First-principles data

LDA gives the (111) surface of lithium antimonide (Pm-3m) (film thickness 9.5 Å) a surface energy γ of 0.51 J m-2.
PBE gives a substitutional Si impurity at the P site (Si(P)) (site 5 of 5) in LiP5 (Pna21) (1 out of 20) a substitution energy E_sub of 1.33 eV.